Simulation summary

crystal, system, theory, remark, quadrupole coupling C_Q of ⁶⁷Zn [MHz], field-gradient asymmetry η
amorphous InGaZnO4 (cooled at 270 K/ps), "Zn atom (neighbours O at 1.91 and 1.96 Å; H at 1.55 Å; nearest metal Zn at 3.03 Å; 1.55 Å from the defect) at interstitial H (charge -1; as H on metal; nearest metals Zn at 1.6 Å, Ga at 2.4 Å, Ga at 2.6 Å, Zn at 3.3 Å and Zn at 3.4 Å)", HSE06 on r²SCAN geometries, such values missed their lab check; a learned potential made the glass; usually not the lowest form at this charge; includes a lasting rearrangement of the glass, 49.5, 0.70